1. Nb6Hg2Zn (I4/mmm): r²SCAN+rVV10, with faces that a learned potential relaxed and DFT didn't nanoparticle formation energy ΔE<sub>f</sub> at a size of 5 nm, using slab models relaxed only with a machine-learned interatomic potential 0.294 eV/atom